DFT results

Crystal & Theory & Remark & Reaction energy for separately adsorbed reactants and products [eV] \\
\hline
the reaction SiSiSi* → Si2* + Si* on Ru(0001) & optB88-vdW//rev-vdW-DF2 & not checked against measurements; an adsorbate's atoms are at most weakly bonded to each other & -0.08 \\
*MoO(N(CH$_3$)$_2$) → *Mo(N(CH$_3$)$_2$) + *O step on molybdenum (111) & optB88-vdW//rev-vdW-DF2 & this method puts whole depositions too far uphill & 0.30 \\